DFT results

[r2SCAN+rVV10] TeF6 in R-3: net magnetization = 0.0 μB per atom
[r2SCAN+rVV10] AlBa2SbS5 in Pnma: net magnetization = 0.0 μB per atom
[DFT-r2SCAN] 4H-SiC: net magnetization = 0.0 μB per atom
[r2SCAN+U] CsNa2FeO3 in Cmcm: net magnetization = 0.0 μB per atom
[DFT-r2SCAN] Fe3GaAl2 in P4/mmm: net magnetization = 0.0 μB per atom
[DFT-r2SCAN] ZrBaN2 in P4/nmm: net magnetization = 0.0 μB per atom
[DFT-r2SCAN] Ga3CuLa in I4mm: net magnetization = 0.0 μB per atom
[DFT-r2SCAN] NiAs-type TiS: net magnetization = 0.0 μB per atom